First-principles data

According to DFT-r2SCAN, Y<sub>3</sub>Co<sub>2</sub>N<sub>3</sub> (space group I4/mmm) has a calculated bandgap energy of 0.00 eV.